| compound | space group | case | method | remark | result |
|---|---|---|---|---|---|
| Ca₂BiTaO₆ | R3, #146 | - | DFT-HSE06 | - | theoretical band gap 4.50 eV |
| Ti₅HgPbB₈ | P3m1, #156 | - | DFT-r2SCAN | - | volume 11.1 Å³ per atom |
| LiCuZn₄Al₂O₈ | Pm, #6 | - | DFT-r2SCAN | - | volume 11.2 Å³ per atom |
| CaSn₂S₃ | P3̄m1, #164 | - | r²SCAN+rVV10 | - | density 4.28 g/cm³; energy above competing phases 98 meV/atom; cohesive energy 4.12 eV/atom |
| KCuZrS₃ | Cmcm, #63 | - | DFT-HSE06 | - | net magnetic moment 0.00 μB per atom |
| Hg2CdSeS2 | Cmc21 | - | HSE06+D3 | - | formation energy -0.40 eV per atom |
| (1 0 3)-oriented Li₅NiCu₂Sn₃ surface | I4̄m2, #119 | - | RPBE | on the second side of (103), next to Ni | barrier to splitting adsorbed H2 in RPBE 0.01 eV |
| K₁₅CuSi₁₆O₁₆N₁₆ | P1, #1 | - | DFT-HSE06 | - | theoretical band gap 5.14 eV |
| SrTcO3 | Pnma | (010) surface | DFT-r2SCAN | - | surface energy 1.39 J/m² |
| Cu₂Ga₂TeS₃ | C2, #5 | - | DFT-r2SCAN | - | net magnetic moment 0.00 μB per atom |
| (0 0 1)-oriented Li₂Zr₉C₆O₆ surface | C2/m, #12 | slab: large | RPBE | - | adsorption energy of H by RPBE 0.75 eV |
| Cs₆RbSiAs₇S₁₅ | P1, #1 | - | an optimally tuned hybrid with spin-orbit coupling | - | theoretical band gap 3.21 eV |
| NaSiO(OH)₃ | P6₃, #173 | - | r²SCAN+rVV10 | - | net magnetic moment 0.00 μB per atom |
| (1 0 0)-oriented PtSbAs surface | Pnma, #62 | - | DFT-r2SCAN | - | work function 4.85 eV |
| Nb14BeAl6C7 | P63/m | - | DFT-r2SCAN | - | net magnetic moment 0.00 μB per atom |
| Hf₅RhGa₂ | I4/mcm, #140 | - | DFT-r2SCAN | the magnetic order is undecided | largest atomic moment 0.09 μB; magnetisation 0.06 T; size of the spin polarisation at Fermi level 17 %; lead of parallel spins over the best other order 3 meV per magnetic atom |
| Hf2Ti2N3 | R-3m | - | DFT-r2SCAN | - | bulk modulus 230 GPa |
| Sr₁₂Ga₁₄O₃₃ | I4̄, #82 | - | DFT-HSE06 | - | net magnetic moment 0.00 μB per atom |
| Sr₂Pd₂Al | Fdd2, #43 | - | DFT-r2SCAN | - | density 5.59 g/cm³; energy above competing phases -23 meV/atom; cohesive energy 3.76 eV/atom; states at Fermi level 0.54 per eV per atom |
| Pr₂CI₂ | P3̄m1, #164 | - | rev-vdW-DF2 | - | formation energy -0.91 eV per atom |
| Nb₄Al₄Si₄C₁₁ | P3m1, #156 | - | DFT-r2SCAN | - | volume 11.0 Å³ per atom |
| Ni₅Ta₃O₁₂ | R3c, #161 | neutral vacancy on the O sublattice (VO) | DFT-r2SCAN | - | change of the net moment by a vacancy 0.00 μB |
| NaMg₇Hg₂₃BS₃₂ | Cm, #8 | - | HSEsol | - | density 6.34 g/cm³; energy above competing phases 47 meV/atom |
| Sc₃Cu₂Ga | F4̄3m, #216 | - | DFT-r2SCAN | - | volume 17.6 Å³ per atom |
| TlReO4 | I41/a | - | DFT-HSE06 | - | theoretical least direct gap 4.12 eV; theoretical band gap with spin-orbit coupling 3.98 eV |
| (3 1 0)-oriented Mo₂RuB₂ surface | P4/mbm, #127 | - | DFT-r2SCAN | - | surface energy 3.02 J/m² |
| Cd6Si2As5Cl5 | C2 | (001) surface | DFT-r2SCAN | - | ionization potential 6.80 eV |
| Hf₃SnO₈ | P2, #3 | - | DFT-r2SCAN | - | volume 12.1 Å³ per atom |
| ZnBe₄Se₅ | P2₁, #4 | - | G0W0 with the Wannier-Mott model (from r²SCAN) | estimated for the indirect exciton, with the direct one at 4.84 eV, and with the binding by the Wannier-Mott model | theoretical optical gap by G0W0 and the Bethe-Salpeter equation 4.53 eV |
| LiThTl₂ | Fm3̄m, #225 | - | BEEF-vdW | - | density 9.85 g/cm³; states at Fermi level 0.73 per eV per atom |
| Ti₁₉N₂₀ | P4/mmm, #123 | - | DFT-r2SCAN | - | density 5.10 g/cm³; energy above competing phases 51 meV/atom; cohesive energy 6.60 eV/atom; states at Fermi level 0.41 per eV per atom |
| (1 0 0)-oriented W₈MnAl surface | Cmmm, #65 | - | DFT-r2SCAN | - | surface energy 2.45 J/m² |